Simulation summary

We ran r2SCAN on In5AlN6 (P31m) and found that its heat of formation is -0.3 eV per atom.